Simulation summary

Mg2Cd (Fm-3m) by GGA-PBEsol → density ρ 3.605 g/cc, unit cell dimension a 6.669 Å
Al2Ge2O5 (P-3m1) by rVV10 → density ρ 4.500 g/cc, avg. NN distance rNN 2.087 Å, unit cell dimension a 3.020 Å, unit-cell edge length c 13.04 Å, mean bond length between the Al site and its 3 nearest neighbours 1.856 Å
CsAgMgSe2 (P-4m2) by GGA-PBEsol → density ρ 4.634 g/cc, avg. NN distance rNN 2.882 Å, unit cell dimension a 4.620 Å, unit-cell edge length c 7.100 Å, mean bond length between the Ag site and its 8 nearest neighbours 3.219 Å
HfSi3C4 (P3m1) by GGA-PBEsol → density ρ 5.546 g/cc, avg. NN distance rNN 1.919 Å, unit cell dimension a 3.188 Å, unit-cell edge length c 10.57 Å, mean bond length between the Hf site and its 4 nearest neighbours 2.097 Å
LiAu2Sb2 (I4/mmm), at 1 GPa by GGA-PBE → density ρ 8.518 g/cc, avg. NN distance rNN 2.936 Å, shortest Au–neighbor distance in the first coordination shell 2.791 Å, maximum first-shell Au–neighbour separation r_max 2.791 Å, ΔV/V0 -2.362 %
Na2WSe4 (Fd-3m) by GGA-PBE → density ρ 4.479 g/cc, avg. NN distance rNN 2.542 Å, unit cell dimension a 11.74 Å, average Se-site bond length (first coordination sphere) 2.335 Å
TmSc (P-6m2) by GGA-PBE → density ρ 6.319 g/cc, avg. NN distance rNN 3.393 Å, unit cell dimension a 3.433 Å, unit-cell edge length c 5.506 Å, mean bond length between the Sc site and its 12 nearest neighbours 3.413 Å
Hf3Sn3N8 (P-6) by GGA-PBE → density ρ 6.918 g/cc, avg. NN distance rNN 2.048 Å, unit cell dimension a 8.933 Å, unit-cell edge length c 3.486 Å, mean bond length between the Hf site and its 4 nearest neighbours 2.051 Å